Computed values

HSE06 gives the Sb_Si–Fᵢ center in Si (net spin 0 μB at charge +2 and 1 μB at charge +1) (remark: one charge is never the lowest (negative U); the pair isn't bound at some charges; from an extrapolated curve; such values missed their lab check) a ΔE_rel at q = +1, initial geometry q = +2 of 0.08 eV and a Huang-Rhys parameter for charge state +1, from the relaxed geometry of charge state +2 of 5.9. r2SCAN+rVV10 predicts that polar orthorhombic (Pca21) Hf₀.₅Zr₀.₅O₂ with Ce on 12.5% of the cation sites ((001) film at -2% biaxial strain, one quasi-random Hf14Zr14Ce4O64 cell) has an average Bader charge of Hf of 2.73 e. r²SCAN predicts that interstitial hydrogen in amorphous indium silicon zinc oxide (In:Si:Zn = 3:1:2) (charge -1, with H bonded to Zn at 1.56 Å, In at 1.89 Å, and 2.45 Å from the nearest O) (remark: a learned potential made the glass; this method's wavenumbers just missed their lab check) has a maximum harmonic vibrational wavenumber of H of 1938 cm⁻¹ and a QB(H) of -0.41 e. optB86b-vdW predicts that the van der Waals bilayer of monolayer GaSe-type AlSe on polar monolayer α-In₂Se₃-type Ga₂Se₃ (1×1 on 1×1 cells, the polar layer strained to fit, the polar layer's dipole towards GaSe-type AlSe, which lies on its fourfold side) (remark: not checked against measurements) has a valence band edge Ev relative to the vacuum above the top surface of -4.860 eV and a CB edge position vs. top vacuum level of -4.075 eV. r2SCAN+rVV10//rev-vdW-DF2 predicts that the reaction Cu(hfac)(vtms)(g) + 21/16 O2(g) → Cu(s) + vtms(g) + 5/4 CF4(g) + 7/8 CO2(g) + 23/8 CO(g) + HF(g) (hfac: hexafluoroacetylacetonate, vtms: vinyltrimethylsilane, SiC5H12) (remark: this method missed its lab check, putting depositions too far uphill) has an electronic reaction energy ΔEr of -3.06 eV, a Gibbs free energy of reaction at 200 °C and 1 bar partial pressure of each gas of -6.88 eV, a Gibbs free energy of reaction at 300 °C and 1 bar partial pressure of each gas of -7.61 eV and a Gibbs free energy of reaction at 400 °C and 1 bar partial pressure of each gas of -8.34 eV. PBEsol on r2SCAN geometries predicts that iridium diffusion via vacancies in AlNi (space group Pm-3m) (on Ni's site, paired with a vacancy of Ni) (remark: the same calculation in r2SCAN missed its lab check) has an activation energy of diffusion at a fixed vacancy concentration of 3.30 eV. rev-vdW-DF2 gives 6-layer WSe₂ film, AbA–CaC–BcB–CaC–AbA–BcB stacked from the bottom (sites lettered from the bottom, anions in capitals) (remark: not checked against measurements; sensitive to the choice of valence shells) an interlayer distance between the facing atomic planes of layers 1 and 2 from the bottom of 3.183 Å, an interlayer distance between the facing atomic planes of layers 2 and 3 from the bottom of 3.184 Å, an interlayer distance between the facing atomic planes of layers 3 and 4 from the bottom of 3.185 Å, an interlayer distance between the facing atomic planes of layers 4 and 5 from the bottom of 3.183 Å and an interlayer distance between the facing atomic planes of layers 5 and 6 from the bottom of 3.184 Å. PBEsol predicts that the 8-formula-unit KTaO₃ perovskite supercell with 4 Nb substituted for Ta (one quasi-random cell, stress-free, space group Cc, pseudocubic axes a ≤ b ≤ c, single domain at 0 K and fixed strain) (remark: the same calculation in r2SCAN+rVV10 missed its lab check; seems to include a switch that may be irreversible; the cell is polar, so this may be a frozen ferroelectric's response; the soft mode is very sensitive to the pseudopotentials) has an εr along a between E = −1 and +1 MV/cm of 230, a change in a-axis polarization from 0 to 1 MV/cm for the field polarity with the smaller response of 6.25 μC/cm2, a Wst (1 MV/cm, E ∥ a, stiffer sense) of 2.75 J/cm³, an induced polarization P_ind (1 MV/cm, E ∥ a, softer sense) of 34.33 μC/cm2 and an ESD at 1 MV/cm along a (softer bias polarity) of 2.89 J/cm³.